EAM (force field) run on Cu3Au-type PdAu₃ finished: shear modulus (Hill average) = 33.56 GPa, Young's modulus (Hill average) = 94.60 GPa, energy of mixing from Pd and Au in the Fm-3m structure = -28.46 meV/atom, Poisson's ratio (Hill average) = 0.409, longitudinal speed of sound in a polycrystal = 3.517 km/s, transverse speed of sound in a polycrystal = 1.379 km/s
DFT-HSE06 run on Sb₄SSe₂Te₃, Se-site Bi (6-fold site) in a sheet, 1 of 4 replaced (remark: doubtful) finished: theoretical widest gap near the Fermi level = 0.652 eV, net spin moment of the cell = 0.497 μB, largest spin moment on one atom = 0.103 μB
DFT-PBEsol run on MoRh (#166), Rh-site Pt, biaxially strained by -1% in the (0001) plane ({111} in cubic notation), substituted fraction 1/16 finished: substitution energy = -0.28 eV
DFT (LDA) run on indium bismuthide (#129) (remark: doubtful) finished: density of states within about 0.2 eV of the Fermi level = 0.301 states/eV per atom